DFT results

[PBEsol] InAl3 (space group Cmmm): atomic volume = 19 Å³/atom
[PBEsol] LiFeP(100) slab (space group P4/nmm, no. 129), film thickness 7.4 Å (remark: doubtful: it includes the strain energy of another functional's geometry): specific surface energy = 1.8 J/m^2
[LDA] LiGaO₂(001) slab (space group P4₁2₁2, no. 92), film thickness 6.4 Å: E_vac − E_VBM = 6.7 eV
[MACE-MPA-0 (machine-learned potential)] SiO₂ (space group P1, no. 1), neutral H in an interstitial position, 24-atom host supercell, O-rich regime: formation energy = 2.2 eV